| compound | symmetry | system | measured | theory | remark | result |
|---|---|---|---|---|---|---|
| Sc5N4 | R-3m | P substituting for N (site 1 of 2), 6.25% P | - | HSE06 hybrid DFT | - | N(E) within ~0.4 eV of EF 0.269 states/eV per atom |
| Sc4PdAg3 | P4/mmm | - | - | HSE03 | - | N(E) within ~0.2 eV of EF 0.668 states/eV per atom |
| Sc2PSb | P4/mmm | - | - | HISS | - | atomic volume 22.1 Å³/atom |
| Mg4Sc3Ag | P4/mmm | - | - | r2SCAN meta-GGA | - | a-axis length 3.507 Å; c-axis length 14.26 Å |
| BeZn4Se3Te2 | Imm2 | aluminum dopant on a zinc site (site 2 of 4), 1 out of 12 | - | r2SCAN meta-GGA | - | a-axis length 4.055 Å; unit cell dimension b 4.130 Å; c-axis length 28.81 Å; mean distance between the dopant and its 4 nearest neighbours 2.565 Å; per-atom volume change ΔV/V0 1.314 % |
| Rb3NiO2 | P42/mnm | (100) surface, 9.3 Å film | - | r2SCAN meta-GGA | - | E_surf 0.47 J/m^2 |
| LaMn2BSi2 | P4/mmm | Sn substituting for Si, 1 in 8 | - | r2SCAN meta-GGA | doubtful | substitution energy E_sub 0.93 eV |
| Rb2MoO2S2 (001) | C2/c | slab thickness = 8.4 Å | - | DFT-LDA | doubtful: it includes the strain energy of another functional's geometry | E_surf 0.20 J/m^2 |
| delafossite PdCoO2 | R-3m | (11-20) surface, 8.4 Å film | - | DFT (PBEsol) | - | N(E) within ~0.2 eV of EF 0.536 states/eV per atom; degree of spin polarisation around EF -27.81 %; largest local magnetic moment (spin contribution) 1.364 Bohr magnetons |
| Cd3ZnS2Te2 | Pmm2 | - | - | r2SCAN meta-GGA | - | computed largest spacing between adjacent energy levels near the Fermi level 0.983 eV; computed energy gap between occupied and unoccupied states 0.983 eV |
| RbBaRhF6 | F-43m | chlorine dopant on a fluorine site, x_Cl = 4.17% | - | HSE12 | - | computed largest spacing between adjacent energy levels near the Fermi level 5.029 eV; computed energy gap between occupied and unoccupied states 5.029 eV |
| Hf3P (010) | Cmcm | slab thickness = 10.2 Å | - | HSE06 hybrid DFT | - | computed band gap 0.00 eV |
| CaNi2Ga2 | - | (100) thin film, around 8 angstroms thick, outermost calcium swapped out for europium | - | r2SCAN meta-GGA | - | computed band gap 0.00 eV |
| CaIr2O6 | P-31m | - | - | r2SCAN meta-GGA | - | a-axis length 5.232 Å; c-axis length 4.884 Å; calculated density 7.465 g cm⁻³; mean nearest-neighbor separation 2.008 Å; minimum distance between any two atoms 1.963 Å |
| Au2SnBi2 (010) | P21/m | slab thickness = 4.3 Å | - | HSE06 hybrid DFT | - | computed band gap 0.00 eV |
| Sc3Ag2Ga4 | C2/m | - | - | r²SCAN+rVV10 | - | atomic volume 18.0 Å³/atom |
| ZrGa2 | Cmmm | - | - | AM05 | doubtful: it includes the strain energy of another functional's geometry | formation energy per atom -0.64 eV atom⁻¹ |
| HfFeP (100) | Pnma | slab thickness = 6.2 Å | - | MS-PBEl | - | WF 4.58 eV |
| Zr5Pb3 | P63/mcm | titanium dopant on a zirconium site (8-fold site), 1 out of 20 | - | PET-MAD-S 1.6 (machine-learned potential) | - | substitution energy E_sub 0.32 eV |
| CsMgI3 | P63/mmc | (10-10) surface, 7.0 Å film | bulk CsMgI3 (CsNiCl3 type, P63/mmc): band gap = 4.8 eV (approximate value) | sX-LDA | - | computed minimum direct band gap 4.099 eV |
| NbCo4Ag | F-43m | - | - | HSE06 hybrid DFT | - | computed band gap 0.00 eV |
| CaPdBi (110) | F-43m | slab thickness = 4.7 Å | - | r2SCAN meta-GGA | - | N(E) within ~0.2 eV of EF 0.698 states/eV per atom |
| LiCrS2 | C2/m | neutral interstitial lithium, 32-atom simulation cell | - | PBEsol+DMFT | - | largest local d moment surviving at long times in the paramagnet 3.070 Bohr magnetons; largest instantaneous d-electron local moment 3.292 Bohr magnetons |
| CaFe2Si2 | I4/mmm | - | - | PBEsol+DMFT | - | largest local d moment surviving at long times in the paramagnet 1.170 Bohr magnetons; largest instantaneous d-electron local moment 2.019 Bohr magnetons; quasi-particle mass in units of the bare band mass 2.586 |
| K2NbSnO6 | Fm-3m | As substituting for Sn, 1 in 4 | - | HSE06 hybrid DFT | - | substitution energy E_sub -0.29 eV |
| Ti12HfIn3 | Imm2 | - | - | DFT (PBEsol) | - | formation energy per atom -0.11 eV atom⁻¹ |
| Mg4In5Ga | P4/mmm | - | - | PET-OMat-S (machine-learned potential) | - | elastic tensor component C44 2.36 GPa; ν (Hill average) 0.439; polycrystalline longitudinal sound velocity 2.905 km/s; isotropic aggregate VS 0.955 km/s; elastic Debye temperature θD 113.0 K |
| Rh3Bi2Se2 | C2/m | - | - | DFT (PBEsol) | - | N(E) within ~0.4 eV of EF 0.503 states/eV per atom; G_Hill 29.66 GPa; Hill-averaged Young's modulus 78.58 GPa; ν (Hill average) 0.325 |
| Na2ThAg2Se4 (001) | C2/m | slab thickness = 20.8 Å | - | HISS | - | CBM depth below vacuum 2.33 eV |
| Fe2CuCo2Pt4 | C2/m | - | - | r2SCAN meta-GGA | - | formation energy per atom -0.19 eV atom⁻¹ |
| HfTiV2N4 (11-20) | R3m | slab thickness = 7.5 Å | - | r²SCAN+SOC | doubtful: it includes the strain energy of another functional's geometry | E_surf 2.39 J/m^2 |
| Bi5SbS4Te5 | P1 | neutral bismuth-on-tellurium antisite defect (next to 2 Bi and 1 Sb), vs. pure elements, 30 atoms/cell | - | PET-OMAD-S+D3(BJ) (machine-learned potential) | - | formation enthalpy 0.41 eV |